Computed values

At the HSE level, Li2PbCrO4 (I-42m) (remark: doubtful: the cell is unstable against strain in DFT) shows an elastic modulus C11 of 166.2 GPa, an elastic modulus C12 of 67.96 GPa, an elastic modulus C13 of 65.50 GPa, an elastic modulus C33 of 95.75 GPa and an elastic modulus C44 of -10.86 GPa.